Simulation summary

## triclinic CuMoO₃ (P1̄)
DFT-r2SCAN results
V/N: 13.3 Å3/atom

## tetragonal Sc₂InN₂ (I4/mmm)
DFT-r2SCAN results
V/N: 14.6 Å3/atom